Compound	Space group	System	Functional	D(E) averaged from about 0.4 eV below to about 0.4 eV above E_F [states/eV per atom]	Strain energy E_s [meV atom⁻¹]	Half-trace of the in-plane stress tensor (compression negative) [GPa]
monoclinic Ag₂Li₇Mg₅Ni₄	Cm, no. 8	under biaxial strain of +1% in the (001) plane, other dimensions fixed	PBEsol	0.422	1.134	1.192